Simulation summary

Calculations on rhombohedral NaNS3 (space group R-3c) with DFT (PBEsol) yield a N(E) within ~0.2 eV of EF of 0.106 states/eV per atom. Calculations on orthorhombic Y2Au2Ga (space group Cmmm) with LDA (VWN) yield a N(E) within ~0.2 eV of EF of 0.640 states/eV per atom. Calculations on tetragonal La3Zn (space group P4/mmm) with DFT (PBEsol) yield a N(E) within ~0.2 eV of EF of 1.212 states/eV per atom, an average vF of 3.427 10⁵ m/s, an orientationally averaged unscreened plasma frequency of 4.330 eV, an in-plane Drude plasma frequency of 4.544 eV, an intraband plasma frequency ωp (E ∥ c) of 3.865 eV and a directionally averaged resistivity–mean free path product of 11.76 10⁻¹⁶ Ω m². With DFT (PBEsol), we obtain for tetragonal HfPd2Au (space group I4/mmm) a N(E) within ~0.2 eV of EF of 0.301 states/eV per atom, an average vF of 6.352 10⁵ m/s, a Hill shear modulus of 80.70 GPa, an isotropic Young's modulus in the Voigt–Reuss–Hill (VRH) scheme of 212.9 GPa, a second-order elastic constant C11 of 263.8 GPa and a second-order elastic constant C12 of 171.3 GPa. Calculations on Ca3Hg2P4 (space group C2/m) (on the lattice of Ca3Zn2P4) with HSE12s+SOC yield a N(E) within ~0.2 eV of EF of 0.033 states/eV per atom. With rVV10, we obtain for cubic HfCu3 (space group Pm-3m) a N(E) within ~0.2 eV of EF of 1.024 states/eV per atom and an average vF of 3.480 10⁵ m/s. Calculations on monoclinic TaNbV3 (space group Cm) with DFT (PBEsol) yield a N(E) within ~0.2 eV of EF of 1.533 states/eV per atom. With DFT-LDA, we obtain for V2Ga (space group I4/mmm) a N(E) within ~0.2 eV of EF of 0.884 states/eV per atom and an average vF of 2.722 10⁵ m/s. With DFT-LDA, we obtain for cubic HfTiMo2 (space group Fm-3m) a N(E) within ~0.2 eV of EF of 1.459 states/eV per atom and an average vF of 4.582 10⁵ m/s. Calculations on tetragonal SrAgLiGe2 (space group I-4m2) with DFT (r2SCAN) yield a N(E) within ~0.2 eV of EF of 0.322 states/eV per atom. Calculations on tetragonal La4Ag3Zn (space group P4/mmm) (at a pressure of 2 GPa) with DFT-LDA yield a N(E) within ~0.2 eV of EF of 1.042 states/eV per atom. With r2SCAN+rVV10, we obtain for Ta5Cr (space group C2/m) (+2% uniaxial strain along [001], other dimensions held) a N(E) within ~0.2 eV of EF of 1.143 states/eV per atom, a strain energy Es of 5.917 meV/atom and a uniaxial stress (+ tensile, − compressive) of 5.477 GPa.